Simulation summary

1. near-interface Si_Al in an a-Al2O3/a-SiO2 stack, 4-coordinated site (all O) in amorphous Al2O3, 0.1 Å away from interface 2: HISS (remark: one site in one model; shallow levels aren't counted; includes a wider rearrangement of the stack) stable charge state q at EF = EV (amorphous Al2O3) 1 e, thermodynamically stable charge state for EF at the a-Al2O3 CBM -1 e